loss of one H atom from adsorbed CH3C(O)2CHC(CH)O to the Mo(110) surface, leaving CH3C(O)2CHC(C)O* and H*
functional: harmonic transition-state theory on optB88-vdW//rev-vdW-DF2
remark: the same calculation in rev-vdW-DF2 missed its lab check on barriers
log10 of the forward rate coefficient in s⁻¹ at 200 °C: 4.8
log10 of the forward rate coefficient in s⁻¹ at 300 °C: 6.3
log10 of the forward rate coefficient in s⁻¹ at 400 °C: 7.4
log10 k_b (s⁻¹ per site, unit coverages) at 300 °C: 3.2

fluorite-type cobalt disilicide, Si-vacancy-assisted migration of Si-site As, path: the lowest for long-range travel
functional: GGA-PBEsol
remark: a rival form or path lies close; not checked against measurements
pressure derivative of the migration barrier, dE_m/dP: 2.8 Å^3
lowest slope of migration energy vs. tensile biaxial strain in the (001) plane among hop orientations: -150 meV/%
dE_m/dε for in-plane biaxial strain, (001) plane (ε > 0 in tension, max. over orientations): 36 meV/%
(∂E_m/∂ε)_min over orientations, uniaxial stress along [100], tension positive: -47 meV/%
upper limit over orientations of the slope of hopping barrier versus tensile strain, uniaxial loading along [100]: 69 meV/%

the reaction COOH* → CO2* + H* on W(110)
functional: rev-vdW-DF2
remark: not checked against measurements
ΔE of reaction with adsorbates at infinite separation: -0.85 eV

HfBr4 on the TiN(111) surface with a full monolayer of O substituting for the next N layer, molecular adsorption, coverage 1.08 nm⁻²
functional: r²SCAN+rVV10
remark: an idealized termination
closest-contact distance between adsorbate Br and surface Ti atoms not bonded to each other: 4.02 angstrom
largest change in Br-Hf bond length on adsorption: -0.003 angstrom